{"compound": "gas-phase reaction Ge(hmds)2 + H2O → Ge(hmds)(OH) + SiMe3(NHSiMe3)", "system": "hmds: bis(trimethylsilyl)amido", "method": "transition-state theory on PBE0-D3(BJ)", "remark": "not checked against measurements; the barrier from the reactants' complex may be much higher", "log10 of the rate per molecule in s⁻¹ under 100 Pa of the co-reactant (200 °C)": 0.6, "log10 of the rate per molecule in s⁻¹ under 100 Pa of the co-reactant (300 °C)": 0.8, "log10 of the rate per molecule in s⁻¹ under 100 Pa of the co-reactant (400 °C)": 1.0}
{"compound": "gas-phase reaction Ga(NMe2)3 + H2O → Ga(NMe2)2(OH) + HNMe2", "method": "transition-state theory on PBE0-D3(BJ)", "remark": "not checked against measurements; the saddle lies below the separated products; the reactants first form a complex; the barrier from the reactants' complex may be much higher", "log10 of the rate per molecule in s⁻¹ under 100 Pa of the co-reactant (200 °C)": 5.0, "log10 of the rate per molecule in s⁻¹ under 100 Pa of the co-reactant (300 °C)": 4.6, "log10 of the rate per molecule in s⁻¹ under 100 Pa of the co-reactant (400 °C)": 4.3}
{"compound": "gas-phase reaction V(OtBu)4 + H2O → V(OH)(OtBu)3 + tBuOH", "method": "transition-state theory on r²SCAN-D4//PBE0-D3(BJ)", "remark": "not checked against measurements; the barrier from the reactants' complex may be much higher", "log10 of the rate per molecule in s⁻¹ under 100 Pa of the co-reactant (200 °C)": -2.4, "log10 of the rate per molecule in s⁻¹ under 100 Pa of the co-reactant (300 °C)": -1.6, "log10 of the rate per molecule in s⁻¹ under 100 Pa of the co-reactant (400 °C)": -1.1}
{"compound": "the gas-phase reaction In(OEt)3 + H2O → In(OH)(OEt)2 + EtOH", "method": "transition-state theory on PBE0-D3(BJ)", "remark": "not checked against measurements; the saddle lies below the separated products; the reactants first form a complex; the barrier from the reactants' complex may be much higher", "log10 of the rate per molecule in s⁻¹ under 100 Pa of the co-reactant (400 °C)": 6.2}
{"compound": "gas-phase reaction AlCl3 + H2O → AlCl2(OH) + HCl", "method": "transition-state theory on ωB97M-V", "remark": "not checked against measurements; the saddle lies below the separated products; the reactants first form a complex; the barrier from the reactants' complex may be much higher", "log10 of the rate per molecule in s⁻¹ under 100 Pa of the co-reactant (200 °C)": 5.1, "log10 of the rate per molecule in s⁻¹ under 100 Pa of the co-reactant (300 °C)": 4.8, "log10 of the rate per molecule in s⁻¹ under 100 Pa of the co-reactant (400 °C)": 4.6}
{"compound": "gas-phase reaction Sr(Me-amd)2 + H2O → Sr(OH)(Me-amd) + HMe-amd", "system": "Me-amd: N,N'-dimethylacetamidinato", "method": "transition-state theory on ωB97M-V//PBE0-D3(BJ)", "remark": "not checked against measurements; the saddle lies below the separated products; the reactants first form a complex; the barrier from the reactants' complex may be much higher", "log10 of the rate per molecule in s⁻¹ under 100 Pa of the co-reactant (200 °C)": 5.7, "log10 of the rate per molecule in s⁻¹ under 100 Pa of the co-reactant (300 °C)": 6.4, "log10 of the rate per molecule in s⁻¹ under 100 Pa of the co-reactant (400 °C)": 6.8}
{"compound": "gas-phase reaction InEt3 + HF → InEt2F + C2H6", "method": "transition-state theory on ωB97M(2)//PBE0-D3(BJ)", "remark": "not checked against measurements; the reactants first form a complex; the barrier from the reactants' complex may be much higher", "log10 of the rate per molecule in s⁻¹ under 100 Pa of the co-reactant (200 °C)": 2.4, "log10 of the rate per molecule in s⁻¹ under 100 Pa of the co-reactant (300 °C)": 2.4, "log10 of the rate per molecule in s⁻¹ under 100 Pa of the co-reactant (400 °C)": 2.5}
{"compound": "gas-phase reaction Mo(NEtMe)6 + H2O → Mo(NEtMe)5(OH) + HNEtMe", "method": "transition-state theory on r²SCAN-D4//PBE0-D3(BJ)", "remark": "not checked against measurements; the barrier from the reactants' complex may be much higher", "log10 of the rate per molecule in s⁻¹ under 100 Pa of the co-reactant (200 °C)": -18.6, "log10 of the rate per molecule in s⁻¹ under 100 Pa of the co-reactant (300 °C)": -15.2, "log10 of the rate per molecule in s⁻¹ under 100 Pa of the co-reactant (400 °C)": -12.8}
{"compound": "the gas-phase reaction SiMe2Cl2 + HF → SiMe2FCl + HCl", "method": "transition-state theory on ωB97M(2)//PBE0-D3(BJ)", "remark": "not checked against measurements; the barrier from the reactants' complex may be much higher", "log10 of the rate per molecule in s⁻¹ under 100 Pa of the co-reactant (200 °C)": -10.0, "log10 of the rate per molecule in s⁻¹ under 100 Pa of the co-reactant (300 °C)": -7.8, "log10 of the rate per molecule in s⁻¹ under 100 Pa of the co-reactant (400 °C)": -6.2}
{"compound": "the gas-phase reaction Ta(OMe)5 + SiH4 → TaH(OMe)4 + SiH3(OMe)", "method": "transition-state theory on PBE0-D3(BJ)", "remark": "not checked against measurements; the saddle lies below the separated products", "log10 of the rate per molecule in s⁻¹ under 100 Pa of the co-reactant (200 °C)": -1.3, "log10 of the rate per molecule in s⁻¹ under 100 Pa of the co-reactant (300 °C)": -0.8, "log10 of the rate per molecule in s⁻¹ under 100 Pa of the co-reactant (400 °C)": -0.4}
{"compound": "the gas-phase reaction AsH3 + H2O → AsH2(OH) + H2", "method": "transition-state theory on ωB97M-V//PBE0-D3(BJ)", "remark": "not checked against measurements; the barrier from the reactants' complex may be much higher", "log10 of the rate per molecule in s⁻¹ under 100 Pa of the co-reactant (200 °C)": -24.0, "log10 of the rate per molecule in s⁻¹ under 100 Pa of the co-reactant (300 °C)": -19.2, "log10 of the rate per molecule in s⁻¹ under 100 Pa of the co-reactant (400 °C)": -15.8}
{"compound": "the gas-phase reaction Si(nPr)Cl3 + H2O → SiCl3(OH) + C3H8", "method": "transition-state theory on ωB97M-V//PBE0-D3(BJ)", "remark": "not checked against measurements; the barrier from the reactants' complex may be much higher", "log10 of the rate per molecule in s⁻¹ under 100 Pa of the co-reactant (200 °C)": -18.9, "log10 of the rate per molecule in s⁻¹ under 100 Pa of the co-reactant (300 °C)": -15.2, "log10 of the rate per molecule in s⁻¹ under 100 Pa of the co-reactant (400 °C)": -12.6}
{"compound": "gas-phase reaction ZnH2 + NH3 → ZnH(NH2) + H2", "method": "transition-state theory on ωB97M-V//PBE0-D3(BJ)", "remark": "not checked against measurements; the barrier from the reactants' complex may be much higher", "log10 of the rate per molecule in s⁻¹ under 100 Pa of the co-reactant (200 °C)": -7.3, "log10 of the rate per molecule in s⁻¹ under 100 Pa of the co-reactant (300 °C)": -5.2, "log10 of the rate per molecule in s⁻¹ under 100 Pa of the co-reactant (400 °C)": -3.8}
{"compound": "gas-phase reaction TeF2 + NH3 → TeF(NH2) + HF", "method": "transition-state theory on r²SCAN-D4//PBE0-D3(BJ)", "remark": "not checked against measurements; the barrier from the reactants' complex may be much higher", "log10 of the rate per molecule in s⁻¹ under 100 Pa of the co-reactant (200 °C)": -3.1, "log10 of the rate per molecule in s⁻¹ under 100 Pa of the co-reactant (300 °C)": -2.1, "log10 of the rate per molecule in s⁻¹ under 100 Pa of the co-reactant (400 °C)": -1.5}
{"compound": "gas-phase reaction Zn(OiPr)2 + HF → ZnF(OiPr) + iPrOH", "method": "transition-state theory on PBE0-D3(BJ)", "remark": "not checked against measurements; the saddle lies below the separated products; the reactants first form a complex; the barrier from the reactants' complex may be much higher; at the collision or kT/h limit", "log10 of the rate per molecule in s⁻¹ under 100 Pa of the co-reactant (300 °C)": 6.9}
{"compound": "gas-phase reaction V(OEt)4 + NH3 → V(NH2)(OEt)3 + EtOH", "method": "transition-state theory on r²SCAN-D4//PBE0-D3(BJ)", "remark": "not checked against measurements; the saddle lies below the separated products; the barrier from the reactants' complex may be much higher", "log10 of the rate per molecule in s⁻¹ under 100 Pa of the co-reactant (200 °C)": -3.8, "log10 of the rate per molecule in s⁻¹ under 100 Pa of the co-reactant (300 °C)": -2.9, "log10 of the rate per molecule in s⁻¹ under 100 Pa of the co-reactant (400 °C)": -2.2}
{"compound": "the gas-phase reaction Zn(NMe2)2 + NH3 → Zn(NH2)(NMe2) + HNMe2", "method": "transition-state theory on PBE0-D3(BJ)", "remark": "not checked against measurements; the barrier from the reactants' complex may be much higher", "log10 of the rate per molecule in s⁻¹ under 100 Pa of the co-reactant (200 °C)": 3.0, "log10 of the rate per molecule in s⁻¹ under 100 Pa of the co-reactant (300 °C)": 3.0, "log10 of the rate per molecule in s⁻¹ under 100 Pa of the co-reactant (400 °C)": 3.0}
{"compound": "gas-phase reaction Ge(NEt2)4 + NH3 → Ge(NH2)(NEt2)3 + HNEt2", "method": "transition-state theory on PBE0-D3(BJ)", "remark": "not checked against measurements; the barrier from the reactants' complex may be much higher", "log10 of the rate per molecule in s⁻¹ under 100 Pa of the co-reactant (200 °C)": -13.8, "log10 of the rate per molecule in s⁻¹ under 100 Pa of the co-reactant (300 °C)": -11.1, "log10 of the rate per molecule in s⁻¹ under 100 Pa of the co-reactant (400 °C)": -9.1}
{"compound": "gas-phase reaction Hf(MeCp)2Me(OMe) + NH3 → Hf(MeCp)2Me(NH2) + MeOH", "method": "transition-state theory on PBE0-D3(BJ)//ωB97M-V", "remark": "not checked against measurements; the barrier from the reactants' complex may be much higher", "log10 of the rate per molecule in s⁻¹ under 100 Pa of the co-reactant (200 °C)": -7.2, "log10 of the rate per molecule in s⁻¹ under 100 Pa of the co-reactant (300 °C)": -5.8, "log10 of the rate per molecule in s⁻¹ under 100 Pa of the co-reactant (400 °C)": -4.7}
{"compound": "gas-phase reaction Hf(OMe)4 + NH3 → Hf(NH2)(OMe)3 + MeOH", "method": "transition-state theory on ωB97M-V//PBE0-D3(BJ)", "remark": "not checked against measurements; the saddle lies below the separated products; the barrier from the reactants' complex may be much higher", "log10 of the rate per molecule in s⁻¹ under 100 Pa of the co-reactant (200 °C)": -1.3, "log10 of the rate per molecule in s⁻¹ under 100 Pa of the co-reactant (300 °C)": -0.5, "log10 of the rate per molecule in s⁻¹ under 100 Pa of the co-reactant (400 °C)": 0.1}
{"compound": "gas-phase reaction GeEt4 + NH3 → GeEt3(NH2) + C2H6", "method": "transition-state theory on ωB97M(2)//PBE0-D3(BJ)", "remark": "not checked against measurements; the barrier from the reactants' complex may be much higher", "log10 of the rate per molecule in s⁻¹ under 100 Pa of the co-reactant (200 °C)": -23.7, "log10 of the rate per molecule in s⁻¹ under 100 Pa of the co-reactant (300 °C)": -19.0, "log10 of the rate per molecule in s⁻¹ under 100 Pa of the co-reactant (400 °C)": -15.7}
{"compound": "gas-phase reaction In(acac)3 + HF → InF(acac)2 + Hacac", "system": "acac: acetylacetonato", "method": "transition-state theory on PBE0-D3(BJ)", "remark": "not checked against measurements; the saddle lies below the separated products; the barrier from the reactants' complex may be much higher", "log10 of the rate per molecule in s⁻¹ under 100 Pa of the co-reactant (200 °C)": 1.0, "log10 of the rate per molecule in s⁻¹ under 100 Pa of the co-reactant (300 °C)": 1.2, "log10 of the rate per molecule in s⁻¹ under 100 Pa of the co-reactant (400 °C)": 1.3}
{"compound": "gas-phase reaction Co(iPr-amd)3 + H2O → Co(OH)(iPr-amd)2 + HiPr-amd", "system": "iPr-amd: N,N'-diisopropylacetamidinato", "method": "transition-state theory on r²SCAN-D4//PBE0-D3(BJ)", "remark": "not checked against measurements; the program warned about an electronic state; the products need a change of spin; the barrier from the reactants' complex may be much higher", "log10 of the rate per molecule in s⁻¹ under 100 Pa of the co-reactant (200 °C)": -4.8, "log10 of the rate per molecule in s⁻¹ under 100 Pa of the co-reactant (300 °C)": -3.6, "log10 of the rate per molecule in s⁻¹ under 100 Pa of the co-reactant (400 °C)": -2.7}
{"compound": "gas-phase reaction SiH2Br2 + H2O → SiHBr2(OH) + H2", "method": "transition-state theory on ωB97M(2)//PBE0-D3(BJ)", "remark": "not checked against measurements; the barrier from the reactants' complex may be much higher", "log10 of the rate per molecule in s⁻¹ under 100 Pa of the co-reactant (200 °C)": -13.0, "log10 of the rate per molecule in s⁻¹ under 100 Pa of the co-reactant (300 °C)": -10.3, "log10 of the rate per molecule in s⁻¹ under 100 Pa of the co-reactant (400 °C)": -8.3}